DFT results

uncovered monoclinic ZrO2 (-111), top Zr atom (originally bonded to 6 O) carrying 4 OiPr (the surface has 4 H on its O atoms), 1.33 nm² surface cell
functional: r2SCAN+rVV10
remark: a state may be metastable
Bader charge q of the zirconium atom: 2.67 e
Q_Bader(ligands, total): -2.72 e
Δz of the Zr atom (positive outward): 1.93 Å
shortest surface bond of the Zr atom: 2.01 Å
number of bonds anchoring the zirconium atom to the surface that remain: 2